Computed values

* As2LaZn2, (10-11) film, thickness t ≈ 10 Å (ordered-cell indices): HLE17 density of states within about 0.2 eV of the Fermi level 0.718 states/eV per atom